Simulation summary

| crystal | system | method | remark | result |
|---|---|---|---|---|
| amorphous phase of InGaZnO4 (270 K/ps quench) | Ga atom (bonded to 5 O; 3.64 Å from the defect) at interstitial H (charge +1; as a hydroxyl; nearest metals Ga at 2.3 Å, Ga at 2.5 Å, In at 3.2 Å, Ga at 3.4 Å and In at 3.5 Å) | r2SCAN | such values missed their lab check; a learned potential made the glass; includes a lasting rearrangement of the glass | quadrupole coupling C_Q of ⁷¹Ga 9.3 MHz; field-gradient asymmetry η 0.70 |
| amorphous phase of In-Ga-Zn-O with 2:3:1 cation stoichiometry | Ga atom (bonded to 4 O; 3.74 Å from the defect) at an O vacancy holding one H (charge -1; as H on metal; the missing O was bonded to 2 In and 1 Ga; nearest metals Ga at 1.8 Å, In at 2.2 Å, In at 2.2 Å, Ga at 3.4 Å and In at 3.5 Å) | HSE06 on r²SCAN geometries | such values missed their lab check; a learned potential made the glass; it may ionize in a larger cell; metals trap two of the electrons, and in HSE06 such forms are almost never as stable as charge +1; includes a lasting rearrangement of the glass; the sign means little, as η is near 1 | quadrupole coupling C_Q of ⁷¹Ga 9.2 MHz |
| amorphous phase of In-Ga-Zn-O with 2:2:1 cation stoichiometry | Ga atom (bonded to 4 O at 1.81 to 1.90 Å) (the lower in coupling of 2 such), defect-free, quenched sample 3 | HSE06 on r²SCAN geometries | such values missed their lab check; a learned potential made the glass | quadrupole coupling C_Q of ⁷¹Ga 17.1 MHz |
| Ga-Zn-O in the amorphous phase (Ga:Zn at. ratio 2:1) | Ga atom (bonded to 5 O at 1.86 to 2.04 Å), defect-free, quenched sample 1 | HSE06 on r²SCAN geometries | such values missed their lab check; a learned potential made the glass | quadrupole coupling C_Q of ⁷¹Ga -11.6 MHz |